Sr₂MgTeO₆ in C2/m was studied in HSE, where its calculated energy gap equals 4.58 eV.
PtGe₂ in Fm3̄m (with the lattice vectors of PtSn₂) was studied in HSE03, where its calculated energy gap equals 0.00 eV. In experiments on unstrained PtGe2 (Pnnm), the band gap is 0 eV (metallic, no gap).
Within PET-OMat-S (machine-learned potential), CaF2 in Fm-3m (+3% biaxial strain in the (110) plane) is found to have a directionally averaged lattice thermal conductivity κL at room temperature of 4.079 W/m-K and a κl,avg (300 K, no isotope scattering) of 4.086 W/m-K. As measured, unstrained CaF2 (fluorite, Fm-3m) has a thermal conductivity of 10 W/(m K) (273 K).
In₂Al₂AsSb₃ in P4̄m2 was studied in HSE, where its elastic modulus C13 equals 39.57 GPa, its elastic modulus C33 equals 80.65 GPa, its elastic modulus C44 equals 37.62 GPa, its νH equals 0.266, its empirical Vickers hardness estimate equals 4.456 GPa and its longitudinal wave speed cL in a polycrystal equals 4.334 km/s.
Within MACE-MPA-0 (machine-learned potential), ZrAuAl in P6̄m2 is found to have a shear modulus (VRH average) of 58.58 GPa, a Hill-averaged Young's modulus of 151.1 GPa, an elastic modulus C11 of 223.4 GPa, an elastic modulus C12 of 105.0 GPa, an elastic modulus C13 of 74.55 GPa and an elastic modulus C33 of 152.0 GPa.
Within Stillinger-Weber (force field), Zn2Cd2SSe2Te in Amm2 is found to have an isotropic aggregate VS of 2.426 km/s and a Debye temperature (elastic) of 272.5 K.
PdNiIn₂ in Fm3̄m was studied in MACE-MPA-0 (machine-learned potential), where its minimum optical phonon frequency ω_min at the Γ point (imaginary modes negative) equals 95.51 cm⁻¹.
CuPtCd₄ in P4/mmm was studied in GGA-PBEsol, where its volume per atom equals 20.3 Å³ per atom.